Calculated properties

Al2Ga2YLa(11-20) surface in #164, 6.4 Å film by r²SCAN -> D(E) averaged from about 0.2 eV below to about 0.2 eV above EF 0.580 states/eV per atom
Rh2La(10-10) surface in #194, 9.3 Å film by r²SCAN -> D(E) averaged from about 0.2 eV below to about 0.2 eV above EF 0.864 states/eV per atom
ZrSc3, (0001)-cut slab, about 8 Å thick by LDA+SOC -> D(E) averaged from about 0.2 eV below to about 0.2 eV above EF 1.776 states/eV per atom
Hf2NbCN2 in I4mm, (100) surface, 9.5 Å film by r2SCAN+SOC -> D(E) averaged from about 0.2 eV below to about 0.2 eV above EF 0.422 states/eV per atom